Simulation summary

When MoS₂ containing 10^19.5 Nb atoms/cm³, grown at 1100 °C and anion richness 1 (0 = anion-poor, 1 = anion-rich) is calculated with r2SCAN (remark: in holes, at the solubility limit), the log₁₀ of the upper limit on doping in cm⁻³ is 20.71.